Simulation summary

- KScO2 (R-3m), (11-20) surface, 8.0 Å film: PBEsol specific surface energy 1.1 J m-2
- InGa3Se4 (No. 156), neutral vacant Se site (site 4 of 4), 32-atom supercell: PBE+D3(BJ) mean outward displacement of first-shell atoms from the defect site -0.177 Å, largest displacement magnitude among host-lattice atoms 0.179 Å
- K2NaSb (No. 186): LDA volume 36 Å^3/atom
- (11-20)-oriented YSc surface (No. 187), 6.9 Å thick film: PBEsol average DOS within approximately ±0.2 eV of the Fermi level 1.863 states/eV per atom